Crystal  Space group  Functional  Electron effective mass [mₑ]
YGaI4  C2/m  r²SCAN+rVV10  1.00
MgFeGaO4  Imma  r²SCAN+U  2.60
(H3O)Cl·H2O  P2_1/c  r²SCAN+rVV10  0.44
Li2UI6  P-31c  r²SCAN+rVV10  28.00
Ti3V2O9  C2/c  r²SCAN+U  4.40
cubic cesium lead iodide  -  r²SCAN+rVV10  0.21
Nb9MoO25  C2  HSE06 hybrid DFT  0.80
BaZnBe2F8  C2/m  r2SCAN meta-GGA  0.61
BaMn2O4(O2)2  Fddd  r2SCAN meta-GGA  6.80
KTe3O6F  R-3  r2SCAN meta-GGA  1.30
MnBr2F8  P-1  r²SCAN+rVV10  11.00
BaMn2As2  I4/mmm  r2SCAN meta-GGA  0.38